Calculated properties

vitreous Zr<sub>2</sub>Al<sub>2</sub>O<sub>7</sub>, one Ne atom, at one cell's bottleneck, in a ring of 3 Al, 2 Zr and 5 O atoms, centred 1.2 Å from the nearest atom of the undisturbed glass, closest contact Ne to O 2.11 Å, at the transition state / r2SCAN+rVV10 (remark: a learned potential made the glass; bonds of the glass change; counted from a lower form of the glass) / net atomic charge on Ne (Bader) -0.05 e / maximum atomic displacement of the glass 1.08 Å / glass strain energy 1.52 eV
vitreous HfAl<sub>2</sub>O<sub>5</sub>, one Ne atom, most stable site in a single supercell, center 2.25 Å from the nearest unperturbed host atom, shortest guest–host distance d(Ne–O) = 2.41 Å, static / r2SCAN+rVV10 (remark: a learned potential made the glass) / net atomic charge on Ne (Bader) -0.05 e / maximum atomic displacement of the glass 0.17 Å / glass strain energy 0.10 eV